First-principles data

rev-vdW-DF2 gives the CH3OH + O → CH3O + OH reaction with all species adsorbed on Mo(110) (remark: not checked against measurements) a reaction energy E_rxn, non-interacting separate adsorbates of -0.46 eV.

r2SCAN+rVV10//rev-vdW-DF2 gives the reaction WCp2* + H* → W(Cp)* + CpH* on W(110) (remark: this method puts whole depositions too far uphill) a reaction energy E_rxn, non-interacting separate adsorbates of 0.78 eV.

rev-vdW-DF2 gives cleavage of chlorine from surface-bound SiHCl3, with SiHCl2 and Cl both staying adsorbed, on tetragonal MoSi2(112) terminated by silicon (remark: not checked against measurements) a reaction energy E_rxn, non-interacting separate adsorbates of -1.30 eV.

r2SCAN+rVV10 gives the reaction O-H* + Ru(cymene)(chd) → O-Ru(chd)(cymene·H)* (Ru(cymene)(chd) = (1,3-cyclohexadiene)(p-cymene)ruthenium) on a-TiO2 (4.1 OH/nm²) (cell footprint 1.46 nm²) (remark: not checked against measurements; one patch of a glass that a learned potential made) an energy change of reaction from isolated reactants to adsorbed products of -0.91 eV.